[HLE17] ZnO (P42/mnm), +0.8% uniaxial strain along [001]: calculated band gap = 2.53 eV [experiment: unstrained ZnO (phase not stated): band gap 3.37 eV (intrinsic ZnO)]